Within r2SCAN+SOC, Cd1 Mg1 Pt1 Sb1 in F-43m, #216 is found to have a near-Fermi-level density of states (DOS, window half-width ≈ 0.2 eV) of 0.535 states/eV per atom and an avg. Fermi velocity v<sub>F</sub> of 6.409 10⁵ m/s.